Computed values

An O atom (bonded to 2 In, 1 Ga and 1 Zn; 2.60 Å from the defect) at an O vacancy (charge +2; the missing O was bonded to 2 In and 2 Zn; nearest metals In at 2.4 Å, Zn at 2.4 Å, Zn at 2.5 Å, In at 2.7 Å and Ga at 3.4 Å) in amorphous InGaZnO4 of low density (5.24 g/cm³) was studied in LAK on r2SCAN geometries (remark: such values missed their lab check; a learned potential made the glass), where its C_Q (e²qQ/h) of ¹⁷O equals -1.78 MHz.